1. NiAu<sub>2</sub>ScO<sub>6</sub> (space group C2/c): r²SCAN+U density 7.93 g/cm³
2. Sr<sub>2</sub>Pd<sub>3</sub>CuAs<sub>4</sub> (space group P-4m2): r2SCAN meta-GGA elastic constant (C11) 131 GPa, elastic constant (C12) 59.0 GPa, elastic constant (C13) 79.5 GPa, elastic constant (C33) 136 GPa, elastic constant (C44) 38.2 GPa, elastic constant (C66) 23.9 GPa
3. Rb2Na2CmO4 (space group C2/m): HSE06 hybrid DFT computed band gap 1.64 eV
4. Au<sub>4</sub>InSi (space group P-1): r2SCAN meta-GGA energy of formation -0.10 eV/atom